Calculated properties

monoclinic Ca2V2O7 (C2/m, monoclinic); r2SCAN+U; total magnetic moment per atom: 0.00 μ_B/atom
orthorhombic As2S3 (Pnma, orthorhombic), temperature: 600, bands: hse06, doping: 21; r2SCAN's bands fitted to HSE06's (with spin-orbit coupling); signed HSE06+SOC energy gap of the underlying bands (negative = overlap): 1.78 eV